First-principles data

* dissociation of adsorbed MoOCl$_2$ into adsorbed MoCl$_2$ and O on Mo(110): rev-vdW-DF2 (remark: this method puts whole depositions too far uphill) Δ$_r$E for separately adsorbed species -0.74 eV
* reaction step from Al(CH3)3Cl* and RuCl3* to Al(CH3)2Cl* and Ru(CH3)Cl3* on the Ru(0001) facet: optB88-vdW//rev-vdW-DF2 (remark: this method puts whole depositions too far uphill; a bond is so stretched that an adsorbate may be little more than its pieces) Δ$_r$E for separately adsorbed species 0.03 eV